r2SCAN+D3(BJ)-ATM+SOC gives Ba2SrIn2As3P [Cm] (remark: doubtful: it includes the strain energy of another functional's geometry) an enthalpy of mixing ΔH$_{mix}$ from the C2/m end members Ba$_2$SrIn$_2$As$_4$ and Ba$_2$SrIn$_2$P$_4$ of 5.594 meV per atom.